Formula & System & Functional & Remark & H(298 K) − ΣH(free reactants, 298 K) [kJ mol⁻¹] \\
\hline
reactant-side complex (gas-phase silylation, GaF3 + Si2Cl6 → Ga(SiCl3)F2 + SiCl3F) & calculated as a singlet & PW6B95-D3(BJ)//ωB97X-D3(BJ) & not checked against measurements & -51.3 \\
reactant complex of the gas-phase reaction HfCp2Cl2 + Si(NH2)4 → Hf(NHSi(NH2)3)Cp2Cl + HCl & singlet; second reactant: a molecular model of an amino group; surface modeled: silicon nitride & r²SCAN-D4//ωB97X-D3(BJ) & not checked against measurements & -21.2 \\
pre-reaction complex of the gas-phase protolysis Al(OH)Cl2 + H2O → Al(OH)2Cl + HCl & calculated as a singlet & PBE0-D3(BJ)//ωB97X-D3(BJ) & not checked against measurements & -105.1 \\
intermediate of the gas-phase oxidative addition Rh(MeCp) + SiHCl3 → RhH(SiCl3)(MeCp) & triplet, both the breaking and the forming bonds present & PBE0-D3(BJ)//ωB97X-D3(BJ) & not checked against measurements & -152.1 \\
product-side complex on the gas-phase ligand-exchange pathway from TaH(CH3O)4 + AlH3 to TaH2(CH3O)3 + AlH2(CH3O) & calculated as a singlet & ωB97M-V//ωB97X-D3(BJ) & not checked against measurements & -166.2 \\
pre-reaction complex of the gas-phase protolysis Ti(OH)2F2 + H2O → Ti(OH)3F + HF & calculated as a singlet & PBE0-D3(BJ)//ωB97X-D3(BJ) & not checked against measurements & -36.5 \\
reaction intermediate of RuH2(PF3)3 + SiH4 → RuH3(SiH3)(PF3)3 (oxidative addition, gas phase) & singlet state, old and new bonds both present & ωB97M-V//ωB97X-D3(BJ) & not checked against measurements & -124.2 \\
intermediate in the gas-phase exchange of ligands between TaH(CH3)2Cl2 and AlH3 to give TaH2(CH3)Cl2 and AlH2(CH3) & singlet state, old and new bonds both present & ωB97M-V//ωB97X-D3(BJ) & not checked against measurements & -91.2 \\
reactant complex of the gas-phase abstraction Ru(CH2CHCHCH2)(PhEt) + O → Ru(cyclo[C(CH2CH2)CHCHCHCHCH])(CH2CHCHCH2) + OH & triplet; PhEt: ethylbenzene & r²SCAN-D4//ωB97X-D3(BJ) & not checked against measurements & -252.7 \\
reactant complex for gas-phase oxidative addition of SiH2Cl2 to CoH(PF3)3 to give CoH2(SiHCl2)(PF3)3 & calculated as a singlet & ωB97M-V//ωB97X-D3(BJ) & not checked against measurements & -59.5 \\
product complex of the gas-phase protolysis RuCp2 + PH3 → Ru(PH2)Cp + CpH & calculated as a singlet & PBE0-D3(BJ)//ωB97X-D3(BJ) & not checked against measurements & 67.5 \\
pre-reaction complex of the gas-phase protolysis RuF5 + (CH3)2NNH2 → Ru(CH3N(CH3)NH)F4 + HF & quartet spin state & PBE0-D3(BJ)//ωB97X-D3(BJ) & not checked against measurements; spin-contaminated & -176.3 \\
the reactant complex of the gas-phase ligand exchange Ti(CH3)Cl3 + AlH(CH3)2 → TiHCl3 + Al(CH3)3 & singlet & ωB97M-V//ωB97X-D3(BJ) & not checked against measurements & -87.3 \\
intermediate in the gas-phase exchange of ligands between WH3(O)Cl and BH3 to give WH4(O) and BH2Cl & singlet state, old and new bonds both present & r²SCAN-D4//ωB97X-D3(BJ) & not checked against measurements & -104.3 \\
post-reaction complex of the gas-phase protolysis Sb(N(CH3)2)3 + HCOOH → Sb(N(CH3)2)2(HCOO) + HN(CH3)2 & calculated as a singlet & PBE0-D3(BJ)//ωB97X-D3(BJ) & not checked against measurements & -78.6 \\
product complex (PC) of the gas-phase protolysis reaction Sb(N(CH3)2)3 + HI → Sb(N(CH3)2)2I + HN(CH3)2 & calculated as a singlet & PW6B95-D3(BJ)//ωB97X-D3(BJ) & not checked against measurements & -136.0 \\
reactant complex for gas-phase oxidative addition of CH3CH2I to IrH(PF3)3 to give IrH(C2H5)I(PF3)3 & calculated as a singlet & PW6B95-D3(BJ)//ωB97X-D3(BJ) & not checked against measurements & -72.8 \\
intermediate of the gas-phase ligand exchange MoO2(acac)2 + SiH3N(CH3)2 → MoO2(N(CH3)2)(acac) + SiH3OC(CH3)(CHC(CH3)(O)) & singlet, with both the old and the new bonds; acac: acetylacetonate & ωB97M-V//ωB97X-D3(BJ) (ωB97X-V for some structures) & not checked against measurements & -10.6 \\
the reactant complex of the gas-phase abstraction Mo((CH3)3CN)2(N(CH3)2)2 + OH → Mo(CH3C(CH2)(CH3)N)((CH3)3CN)(N(CH3)2)2 + H2O & doublet & ωB97M-V//ωB97X-D3(BJ) & not checked against measurements & -155.5 \\
the reactant complex of the gas-phase protolysis Al(CH3)2Cl + CH3CH2OH → Al(CH3CH2O)(CH3)2 + HCl & singlet & PBE0-D3(BJ)//ωB97X-D3(BJ) & not checked against measurements & -97.2 \\
pre-reaction complex of the gas-phase protolysis MoCl4 + CH3CH2OH → Mo(CH3CH2O)Cl3 + HCl & triplet multiplicity & ωB97M-V//ωB97X-D3(BJ) & not checked against measurements & -82.1 \\
an intermediate of the gas-phase ligand exchange Sc(N(CH3)2)3 + Al(CH3)3 → Sc(N(CH3)2)2(CH3) + Al(N(CH3)2)(CH3)2 & singlet, with both the old and the new bonds & PBE0-D3(BJ)//ωB97X-D3(BJ) & not checked against measurements & -194.1 \\
the reactant complex of the gas-phase silylation MoBr4 + Si2Cl6 → Mo(SiCl3)Br3 + SiBrCl3 & triplet & ωB97M-V//ωB97X-D3(BJ) & not checked against measurements & -14.9 \\
pre-reaction complex of the gas-phase protolysis Sc(NH2)Cl2 + NH3 → Sc(NH2)2Cl + HCl & calculated as a singlet & PBE0-D3(BJ)//ωB97X-D3(BJ) & not checked against measurements & -133.3 \\
the reactant complex of the gas-phase protolysis WCl2F3 + HF → WClF4 + HCl & doublet & PBE0-D3(BJ)//ωB97X-D3(BJ) & not checked against measurements; strong spin-orbit coupling is left out & -40.6 \\
pre-reactive complex for gas-phase ligand exchange between Ta(CH3)3Cl2 and Zn(C2H5)2 to form Ta(C2H5)(CH3)3Cl and Zn(C2H5)Cl & calculated as a singlet & PBE0-D3(BJ)//ωB97X-D3(BJ) & not checked against measurements & -13.0 \\
the reactant complex of the gas-phase protolysis In(NH2)Cl2 + NH3 → In(NH2)2Cl + HCl & singlet & ωB97M-V//ωB97X-D3(BJ) & not checked against measurements & -104.4 \\
intermediate of the gas-phase reaction Hf(CH3O)3Cp + Si(OH)3(Si(OH)3) → Hf(Si(OH)3)(CH3O)2Cp + Si(OH)3(OCH3) & singlet, whose only reacting bonds are the old Hf-O and the new Si-O; second reactant: a molecular model of an oxygen vacancy, which is an Si-Si bond; surface modeled: silica & ωB97M-V//ωB97X-D3(BJ) & not checked against measurements & -49.4 \\
pre-reaction complex for the gas-phase abstraction reaction Zn(CH3)2 + O → Zn(CH2)(CH3) + OH & triplet multiplicity & PBE0-D3(BJ)//ωB97X-D3(BJ) & not checked against measurements; a structure keeps a stray imaginary mode & -72.9 \\
an intermediate of the gas-phase ligand exchange Ir(acac)(cod) + BCl3 → Ir(cod)Cl + BCl2OC(CH3)(CHC(CH3)(O)) & singlet, with both the old and the new bonds; acac: acetylacetonate, cod: 1,5-cyclooctadiene & ωB97M-V//ωB97X-D3(BJ) & not checked against measurements & -52.4 \\
the product complex of the gas-phase ligand exchange TaF5 + SiCl(CH3)3 → TaClF4 + SiF(CH3)3 & singlet & PW6B95-D3(BJ)//ωB97X-D3(BJ) & not checked against measurements & -76.7 \\
pre-reaction complex of the gas-phase protolysis InCl3 + CH3C(O)OH → In(CH3C(O)O)Cl2 + HCl & calculated as a singlet & r²SCAN-D4//ωB97X-D3(BJ) & not checked against measurements & -111.9 \\